DFT results

* α-cristobalite SiO$_2$(101) slab bearing 4.9 single silanols (≡Si-OH) per square nanometer of surface, band of the Hf-Cl stretch of Cl bonded to Hf (mixed with the skeletal bend at Ge bonded to four O; the lower in wavenumber of 2 such; one mode per cell) at the reacting site after the step Ge-O-H* + HfCl4 → Ge-O-HfCl3* + HCl (earlier: GeCl4 binds at O-H and loses Cl as HCl, then H2O replaces the grafted group's Cl with OH, releasing HCl (three times)), simulation cell of 1.6 nm²: DFT (PBEsol) (remark: not checked against measurements; the product may have lower forms; less sure, as it couples to atoms that were held) absolute IR intensity A per cell (E-field perpendicular to the surface) 9.9 km/mol
* reaction N2H4* → 2 NH2* on Ru(0001) precovered with 2.0 tmm per nm², 1.02 nm² cell, tmm: trimethylenemethane: r²SCAN+rVV10//rev-vdW-DF2 (remark: the same calculation in rev-vdW-DF2 missed its lab check on clean surfaces' barriers) barrier height from the adsorbed reactant to the transition state 0.37 eV, E$_a$,rev (from separately adsorbed products) 2.33 eV, TS energy shift, covered minus clean surface, gas-referenced 0.40 eV
* HfSiO$_4$ [#141], substitutional F impurity at the O site next to a H interstitial, charge -1, spin 1/2, about C1 symmetry, nucleus: H with 1 Si at 1.47 Å, part of the defect, 2.63 Å from the atom with the most spin: HSE06 hybrid DFT (remark: this charge is never the stable one) ¹H isotropic hyperfine coupling constant -15.3 MHz, ¹H dipolar hyperfine coupling T (A∥ = a$_{iso}$ + 2T) 8.03 MHz, integrated spin magnetization in the atom's Voronoi volume 0.077 electrons, local s-channel spin population (PAW-sphere projection) -0.004 electrons, p-projected spin magnetization within the atom's PAW sphere 0.003 electrons
* N-vacancy defect near the interface between Si$_3$N$_4$ and GaN(1$\bar{1}$00), 4.4 Å into the GaN from interface 2, at a site bonded to 4 Ga, Fermi level at the VBM of GaN, against N2 molecules: HSE06 hybrid DFT (remark: one site in one model; not checked against measurements) formation energy of the defect with charge q = +1 1.11 eV, formation energy of the defect with charge q = 0 4.11 eV, formation energy of the defect with charge q = -1 7.20 eV
* 4H-SiC, substitutional As impurity at the Si site next to a substitutional Cl impurity at the C site, 4H polytype, charge +2, on the Si site with 4 C at 1.89 to 1.90 Å and the C site with 4 Si at 1.89 Å, atom: Cl with 3 Si at 2.23 to 2.28 Å and 1 As at 2.76 Å, part of the defect: r²SCAN ΔSCF (remark: such values missed their lab check, which had only other elements) Cl 2p XPS chemical shift vs. Cl on the C site (q = +3) -0.89 eV, Cl 2p BE shift due to initial-state effects, relative to the Cl-on-C defect at q = +3 -0.98 eV, core-hole screening contribution to the Cl 2p binding-energy shift with respect to substitutional Cl_C with charge +3 0.09 eV
* bare α-Al$_2$O$_3$(0001) slab, band of the rock of CH3 bonded to Si (the 3rd highest in wavenumber of 3 such; one mode per cell) at the reacting site after the step SiMe3(NMe2) → SiMe3* + NMe2*, simulation cell of 1.4 nm²: rev-vdW-DF2 (remark: not checked against measurements; other bonds also changed, which the equation doesn't show; the product may have lower forms) absolute IR intensity A per cell (E-field perpendicular to the surface) 0.0 km/mol
* amorphous Ga-Zn oxide (Ga:Zn = 1:5), O atom (bonded to 1 Ga and 2 Zn; 2.64 Å from the defect) at an O vacancy holding two H (charge 0; as two H on metals; the missing O was bonded to 1 Ga and 3 Zn; nearest metals Zn at 1.6 Å, Ga at 2.0 Å, Zn at 2.2 Å, Zn at 2.3 Å and Ga at 3.3 Å): HSE06 on r²SCAN geometries (remark: such values missed their lab check; a learned potential made the glass) ¹⁷O NMR quadrupolar coupling parameter C_Q 5.93 MHz
* amorphous-phase Ga$_2$O$_3$, O atom (bonded to 3 Ga; 3.88 Å from the defect) at an O vacancy with one H 2.1 Å away (charge -1; as H on metal; the missing O was bonded to 3 Ga; the metals nearest to the vacant site are Ga at 1.4 Å, Ga at 1.6 Å, Ga at 2.2 Å, Ga at 3.2 Å and Ga at 3.6 Å): r2SCAN meta-GGA (remark: such values missed their lab check; a learned potential made the glass; metals trap two of the electrons) ¹⁷O NMR quadrupolar coupling parameter C_Q 6.21 MHz, asymmetry parameter η of the electric field gradient tensor 0.15
* gas-phase abstraction Al(CH3CH(CH3)O)(CH3)2 + CF3 → Al(CH3CH(CH3)O)(CH2)(CH3) + CHF3: ωB97M-V//ωB97X-D3(BJ) (remark: this method missed its lab check on activation energies) enthalpic barrier at 298 K from infinitely separated reactants along the doublet reaction path 26.8 kJ mol⁻¹
* β-Si3N4 [P63/m], Hg on Si's site, charge -3, spin 1/2, about Cs symmetry, nucleus: N with 3 Si at 1.74 to 1.76 Å, 3.15 Å from the atom with the most spin: HSE06 hybrid DFT (remark: this charge is never the stable one) ¹⁴N principal hyperfine coupling constant (smallest in magnitude) 4.24 MHz, ¹⁴N A-tensor eigenvalue of intermediate magnitude 4.29 MHz, ¹⁴N HFC tensor principal value of greatest magnitude 10.4 MHz, core-polarization contribution to the ¹⁴N isotropic hyperfine coupling constant -1.88 MHz
* intermediate in the aqueous cleavage of the Si-N bond of SiCl(OH)2-NHSiH3 (a cluster model of nitride with leftover Cl) by HF2⁻, 3 further explicit waters, etchant at 1 mol/L, associative path; at this point: adduct: B3LYP-D4/C-PCM distance between the central Si and the leaving N 1.923 angstrom, internuclear separation R(Si–F) of the new bond 1.635 angstrom, angle subtended at the central atom by the added group and the leaving group 89 degrees
* amorphous In-Ga oxide (In:Ga = 1:5), O atom (bonded to 2 In and 2 Ga; 3.83 Å from the defect) at an O vacancy holding two H (charge +2; as one H on metal and a hydroxyl; the missing O was bonded to 3 Ga; nearest metals Ga at 1.9 Å, Ga at 1.9 Å, Ga at 3.1 Å, Ga at 3.8 Å and Ga at 3.9 Å): LAK on r²SCAN geometries (remark: such values missed their lab check; a learned potential made the glass) ¹⁷O NMR quadrupolar coupling parameter C_Q 1.76 MHz
* bare Cu(111) slab, In atom (in C2H6In; bonded to 2 C, and to 3 Cu of the surface) of the adsorbed product of the step InMe3 → InMe2* + Me*, θ = 1.14 nm⁻²: PBEsol ΔSCF on r²SCAN+rVV10 geometries (remark: not checked against measurements; the product may have lower forms) work-function-corrected In 3d5/2 core-level shift relative to In bonded to 3 C in gaseous InMe3 (adsorbate-free surface Φ added) -1.88 eV
* first intermediate in the aqueous cleavage of the Si-N bond of Si(NH2)(OH)2-N(SiH3)2 (a cluster model of silicon nitride) by OH⁻ with N(CH3)4⁺, 3 further explicit waters, etchant at 1 mol/L, its parts already together, associative path; at this point: adduct: ωB97M-V/SMD//B3LYP-D4 WBI of the Si–N bond to the leaving group 0.66, IAO charge on the central Si atom 1.76 e, IAO partial charge of the leaving nitrogen atom -1.32 e
* vitreous Ta$_2$O$_5$, reaction Ta-O + HBr → Ta-Br + H-O of one molecule with one Ta-O bond, one typical scissile bond of 1.93 Å in the bare host, first coordination shell of the Ta to be attacked: 5 O, of the leaving O: 2 Ta subtending 135°: r²SCAN+rVV10 (remark: a learned potential made the glass) Bader charge on the attacked Ta atom 2.91 e, net atomic charge of the leaving O from Bader analysis -1.18 e
* amorphous GaZnO_x (Ga/Zn = 2/1), Ga atom (bonded to 4 O; 3.97 Å from the defect) at interstitial H (charge -1; as H on metal; nearest metals Zn at 1.7 Å, Ga at 1.7 Å, Ga at 3.2 Å, Ga at 3.3 Å and Ga at 3.4 Å): HSE06 on r²SCAN geometries (remark: such values missed their lab check; a learned potential made the glass; usually not the lowest form at this charge; includes a lasting rearrangement of the glass) nuclear quadrupole coupling constant C_Q of ⁷¹Ga 24.8 MHz